| crystal | space group | case | method | remark | substitution energy E<sub>sub</sub> [eV] |
|---|---|---|---|---|---|
| Pt<sub>3</sub>Li<sub>4</sub>Si | R32 | bismuth substituting for silicon, site fraction 1/4 | DFT-LDA | doubtful: it includes the strain energy of another functional's geometry | 3.1 |
| AgP2VS6 | - | Sb substituting for P in a sheet, 1 in 4 | HSE06 hybrid DFT | not the ground state | 1.4 |
| PtRh<sub>2</sub>Mg<sub>6</sub> | P-3m1 | iridium substituting for platinum, site fraction 1/4 | DFT (PBEsol) | - | 1.1 |
| RbCaH2F | P4/mmm | Ba substituting for Rb, 1 in 6 | PET-OMat-S (machine-learned potential) | - | -0.3 |
| Mg2GeO4 | Fd-3m | Cd substituting for Ge, 1 in 8 | DFT (PBEsol) | - | 6.5 |
| MoNbTaP<sub>3</sub> | P3m1 | hafnium substituting for tantalum, site fraction 1/4 | DFT-LDA | doubtful: it includes the strain energy of another functional's geometry | -0.4 |
| Zr6GaBi | Pm-3 | Y substituting for Zr, 1 in 24 | BEEF-vdW | doubtful: it includes the strain energy of another functional's geometry | 0.2 |
| dititanium carbide | I4<sub>1</sub>/amd | gold substituting for titanium, site fraction 1/16 | r2SCAN-L | doubtful: it includes the strain energy of another functional's geometry | 2.7 |
| stannite copper cadmium tin selenide | - | scandium substituting for copper, site fraction 1/10 | PET-OMat-S+D3(BJ) (machine-learned potential) | - | -1.8 |
| Mo<sub>2</sub>ZrB<sub>4</sub> | C2/m | tantalum substituting for molybdenum, site fraction 1/10 | rev-vdW-DF2 | doubtful: it includes the strain energy of another functional's geometry | -0.9 |
| magnesium aluminate | Cmcm | antimony substituting for magnesium, site fraction 1/10 | PET-OMat-S (machine-learned potential) | - | 6.5 |
| Hf2TaRu | P4/mmm | Zr substituting for Hf, 1 in 16 | r2SCAN meta-GGA | - | 0.1 |
| GaTi<sub>4</sub>SiC<sub>2</sub> | P-6m2 | cadmium substituting for gallium, site fraction 1/4 | WC | doubtful: it includes the strain energy of another functional's geometry | 1.1 |
| AlB2-type scandium diboride | - | ruthenium substituting for scandium, site fraction 1/8 | DFT (PBEsol) | - | 1.0 |
| cubic boron arsenide | F-43m | gold substituting for boron, site fraction 1/27 | HSE06 hybrid DFT | doubtful: it includes the strain energy of another functional's geometry | 4.0 |
| SnCdPAs | P1 | selenium substituting for phosphorus, site fraction 1/10 | PET-OMat-S+D3(BJ) (machine-learned potential) | - | -0.4 |
| NiVSrAs<sub>2</sub> | I-4m2 | platinum substituting for nickel, site fraction 1/5 | DFT (PBEsol) | - | -0.2 |
| Co<sub>2</sub>Y<sub>5</sub>Si | Fmmm | copper substituting for cobalt (site 1 of 2), site fraction 1/8 | DFT (PBEsol) | - | -0.1 |
| AlGa<sub>2</sub>B<sub>3</sub>As<sub>6</sub> | P1 | phosphorus substituting for arsenic (site 5 of 6), site fraction 1/24 | DFT-LDA | doubtful: it includes the strain energy of another functional's geometry | -0.4 |
| HgBeS<sub>2</sub> | P-4m2 | boron substituting for beryllium, site fraction 1/8 | DFT (PBEsol) | - | 3.0 |
| In<sub>3</sub>La<sub>9</sub>N<sub>2</sub> | P-3m1 | lead substituting for indium (site 2 of 2), site fraction 1/6 | HSE06 hybrid DFT | doubtful: it includes the strain energy of another functional's geometry | -0.3 |
| MnRhCoSi | F-43m | Ni substituting for Co, 1 in 8 | r2SCAN meta-GGA | - | 0.1 |
| Al<sub>3</sub>FeMn<sub>2</sub> | P4/mmm | thallium substituting for aluminum (13-fold site), site fraction 1/12 | HSE06 hybrid DFT | doubtful: it includes the strain energy of another functional's geometry | 2.0 |
| ordered Ge<sub>2.75</sub>Si<sub>0.25</sub>C | Pm | nitrogen substituting for carbon (site 1 of 4), site fraction 1/8 | DFT (PBEsol) | doubtful | -0.3 |